Calculated properties

Crystal	Space group	Case	Theory	Computed E_g [eV]
Li4ZrTiO6	C2	-	DFT-PBEsol	2.95
IrAsTe	Pca21	(010) surface, 12.3 Å film	TASK	0.93